Computed values

When a Zn atom (bonded to 4 O; 3.53 Å from the defect) at interstitial H (charge -1; as a hydroxyl; nearest metals Ga at 2.4 Å, In at 2.5 Å, Zn at 2.6 Å, In at 2.6 Å and Ga at 3.5 Å) in a-InGaZnO$_{4}$ (cooling rate 3 K/ps) is calculated with LAK on r²SCAN geometries (remark: such values missed their lab check; a learned potential made the glass; metals trap two of the electrons, and in HSE06 such forms are almost never as stable as charge +1; includes a lasting rearrangement of the glass), the quadrupole coupling C_Q of ⁶⁷Zn is -24.8 MHz.